First-principles data

formula  space group  method  formation energy [eV/atom]
ordered VMoSi3.5Ge0.5  Cm  PET-OMat-S (machine-learned potential)  -0.40